Compound, Space group, Case, Theory, Remark, Result
a-InGaZnO (In:Ga:Zn = 2:1:1), -, "O atom (of a hydroxyl; neighbours Ga at 1.95 Å (which has 4 O), Zn at 2.08 Å (4 O), Zn at 2.10 Å (5 O); H at 0.992 Å; 0.99 Å from the defect) at interstitial H (charge -1; as a hydroxyl; nearest metals Ga at 2.3 Å, Ga at 2.4 Å, Zn at 2.6 Å, Zn at 2.6 Å and Zn at 2.6 Å)", r2SCAN meta-GGA, "not checked against measurements; a learned potential made the glass; it may ionize in a larger cell; metals trap two of the electrons, and in HSE06 such forms are almost never as stable as charge +1; without the cell's charged background, about 0.2 eV higher per unit of positive charge; with the core hole its sign may differ", "initial-state chemical shift of the O 1s binding energy from its mean in the defect-free film 1.03 eV; O 1s binding energy shift without final-state effects, relative to the same atom in the absence of the defect 1.15 eV"
"free-standing α-Al2O3(11-20) thin film (corundum, R-3c, 6 cation layers)", -, "2 adsorbed H2O per face per 36 Å² surface unit cell, indices based on a 4.8 × 4.8 × 13.0 Å unit cell", r2SCAN+rVV10, this method missed its lab check, "surface energy per unit area (mean of both faces, relative to the crystal and free H2O at 0 K) 0.56 J/m^2; E_ads per H2O on the clean slab (negative if exothermic) -2.186 eV"
reaction Al(Me-amd)Cl2* → AlCl2* + Me-amd* on Al-terminated θ-CuAl2(001), -, "Me-amd: N,N'-dimethylacetamidinate", harmonic transition-state theory on RPBE//rev-vdW-DF2, -, "base-10 logarithm of the forward reaction rate constant in s⁻¹ at 200 °C 11.6; base-10 logarithm of the forward reaction rate constant in s⁻¹ at 300 °C 12.0; base-10 logarithm of the forward reaction rate constant in s⁻¹ at 400 °C 12.4; log10 of the reverse rate constant in s⁻¹ at 300 °C, per site at unit coverages 6.3; log10 of the fraction of gas-phase collisions with the surface that lead to reaction at 300 °C -8.8"
single molybdenum atom on free-standing graphene with a triple vacancy, -, saddle-point geometry for through-sheet diffusion, r2SCAN+rVV10, -, "distance from the sheet's mid-plane 0.00 Å; QTAIM charge of Mo 1.50 e; Hirshfeld spin moment of Mo 1.40 μ_B; total spin moment of the cell 0 μ_B; shortest Mo–C interatomic distance 2.02 Å; deformation energy, E_def, of the 2D sheet 2.33 eV"
interstitial O in amorphous InGaZnO4 (cooled at 3 K/ps), -, "at a site where it rests at charge 0 as a peroxide ion, with O bonded to Ga at 2.06 Å, In at 2.37 Å, In at 2.44 Å, and O bonded to Ga at 1.86 Å, In at 2.44 Å", r2SCAN meta-GGA, "a learned potential made the glass; not checked against measurements, and a related check on crystals missed; a single hole may be bound too weakly; one site in one model", (−1/−2) charge transition level below the CBM 1.06 eV; (−1/−2) charge transition level above the VBM 0.38 eV
SiH3OH(a) → SiH3(a) + OH(a) on the molybdenum (110) surface, -, -, r2SCAN+rVV10//rev-vdW-DF2, the same calculation in rev-vdW-DF2 missed its lab check; it probably has a faster way to split, "barrier height from the adsorbed reactant to the transition state 0.70 eV; E_a,app (from the gas-phase reactant) -2.23 eV"
dissociation of PF3* into PF2* and F* on Si-terminated hexagonal MoSi2(10-11), -, -, harmonic transition-state theory on rev-vdW-DF2, this method missed its lab check on barriers; the surface itself rearranges, "log10 of the reverse rate constant in s⁻¹ at 300 °C, per site at unit coverages 1.9"
the gas-phase addition MoO2Cl2 + H2 → Mo(OH)2Cl2, -, -, CCSD(T)//ωB97X-D3(BJ), not checked against measurements, ΔH_r(T = 298 K) 51.6 kJ/mol
Pd2Si (dipalladium silicide), #189, complex of one Si atom on an Pd site and one Pd vacancy, r2SCAN meta-GGA, "this method missed its lab check on diffusion in compounds; its lowest form is 2 × Pd vacancy plus Si interstitial; a lower path may exist; may not be converged with the cell's size; may depend on the cell's size; the crystal distorts easily, so it may depend on the cell", "activation enthalpy for diffusion parallel to c, ΔH_f + ΔH_m, at stoichiometry and 300 °C 3.73 eV"
freestanding (100)-oriented antipolar Pbca HfO2 thin film with a thickness of 6 cation layers, -, "planes indexed in a 10.0 Å × 5.2 Å × 5.0 Å cell, peroxide-type O adatom coverage of 1 per 26 Å² cell on each face", r2SCAN+rVV10, not checked against measurements; the k-mesh can miss a band edge, mean ionization potential (IP) of the top and bottom surfaces 7.31 eV; electron affinity E_vac − E_C (avg. of both sides) 3.01 eV; calculated band gap (counting any surface states) 4.30 eV
dissociation of an isolated TaF3Cl2 molecule into TaF3Cl and Cl⁻ upon capture of a free electron, -, -, ωB97M-V//ωB97X-D3(BJ), not checked against measurements, thermochemical threshold E_th(0 K) 0.53 eV
SiH3I* dissociation to SiH2I* + H* on Ni-terminated δ-Ni2Si(100) (cell axes ordered b < a < c), -, -, rev-vdW-DF2, not checked against measurements; a pose with a barely broken bond is lower, "reaction energy relative to isolated adsorbed species, without coadsorbate interactions -0.29 eV"
H2O adsorbed on W(110), -, -, optB88-vdW//rev-vdW-DF2, the same calculation in rev-vdW-DF2 missed its lab check, E_ad (negative = bound) -0.72 eV
zinc-blende GeSi, F-43m, Y on Ge's site, r2SCAN with HSE06 band edges, this method missed its lab check, most positive stable charge 1 e; minimum stable charge q_min -1 e
the gas-phase reaction SiH2Me2 + NH3 → SiH2Me(NH2) + CH4, -, -, transition-state theory on r2SCAN-D4//PBE0-D3(BJ), not checked against measurements; the barrier from the reactants' complex may be much higher, "lg(k′/s⁻¹) at 200 °C and 100 Pa coreactant partial pressure, pseudo-first-order -18.4; lg(k′/s⁻¹) at 300 °C and 100 Pa coreactant partial pressure, pseudo-first-order -14.7; lg(k′/s⁻¹) at 400 °C and 100 Pa coreactant partial pressure, pseudo-first-order -12.0"
cubic diindium trioxide, -, "Sc substitutional on In (ScIn), charge +1, spin 1/2, on the In site with 6 O at a mean 2.19 Å, about C1 symmetry, nucleus: In with 6 O at 2.13 to 2.30 Å, 4.87 Å from the atom with the most spin", PBEsol on HSE06 geometries, -, e²Qq/h of ¹¹⁵In -93.7 MHz; ∫(ρ↑ − ρ↓) dV over the atom's Voronoi cell 0.001 electrons
amorphous In-Ga oxide (In:Ga = 1:5), -, "O atom (bonded to 3 Ga at 1.82 to 2.04 Å), defect-free, quenched sample 1", LAK on r2SCAN geometries, such values missed their lab check; a learned potential made the glass, ¹⁷O quadrupole coupling constant (C_Q) 5.43 MHz
solid Cu(C4H2Cl6N3)2 (C4H2Cl6N3 has SMILES N=C(N=C([NH-])C(Cl)(Cl)Cl)C(Cl)(Cl)Cl), -, "molecular crystal, space group P-1, Z = 1 in the primitive cell", rev-vdW-DF2, -, crystal density 2.074 g/cm^3; lowest optic mode frequency at the Brillouin-zone centre 22 cm-1
HfO2/Si(001), -, "Si atom (bonded to 1 O at 1.67 Å, 2 Si at 2.39 to 2.45 Å and 1 Hf at 2.93 Å; 1.4 Å from the defect's centre; 0.2 Å into the Si from the interface) at an O vacancy (charge 0; 0.9 Å into the amorphous HfO2 from the interface) in a stack", HSE06 ΔSCF, atoms' shifts narrowly missed their lab check; one small model of the interface; the frozen core made Si's shifts 12% too large in test molecules, Si 2p chemical shift relative to the same atom in the absence of the defect -1.13 eV
single-layer h-BN (no substrate) with O_B next to V_N, -, -, r2SCAN+rVV10+SOC, the electrons may not be bound; the conduction band edge is a weakly bound state; an unsure charge correction; such values missed their lab check, (−1/−2) charge transition level below the CBM -0.85 eV
gas-phase reaction SiMe2Cl2 + HF → SiMe2FCl + HCl, -, -, ωB97M-V//PBE0-D3(BJ), not checked against measurements; the barrier from the reactants' complex may be much higher, "one-step enthalpic barrier at 298 K, measured from the isolated reactants 104.6 kJ/mol; apparent Gibbs free energy barrier of the single step at 298 K and 1 bar, relative to infinitely separated reactants 147 kJ/mol; apparent Gibbs free energy barrier of the single step at 500 K and 1 bar, relative to infinitely separated reactants 177 kJ/mol; apparent Gibbs free energy barrier of the single step at 700 K and 1 bar, relative to infinitely separated reactants 207 kJ/mol"
hydrogenation of hfac* by CH3CH2OH* to hfacH* and CH3CH2O* on Ir(111), -, "Hhfac: hexafluoroacetylacetone (enol), hfac: hexafluoroacetylacetonate", rev-vdW-DF2, this method missed its lab check; a lower minimum lies just before the saddle; the top lies below the separated reactants or products, activation barrier with respect to the separately adsorbed reactants -0.01 eV
dissociation of an isolated AlCl2(PH3) molecule into AlCl(PH3) and Cl⁻ upon capture of a free electron, -, -, PBE0-D3(BJ)//ωB97X-D3(BJ), not checked against measurements, thermochemical threshold E_th(0 K) 0.04 eV
single gas-phase pair of neutral S and Zn atoms, -, "different orbitals for different spins, lowest state found", scalar-relativistic r2SCAN, -, ⟨S²⟩ value at R = 1.8 Å 0.00; ⟨S²⟩ value at R = 2 Å 0.00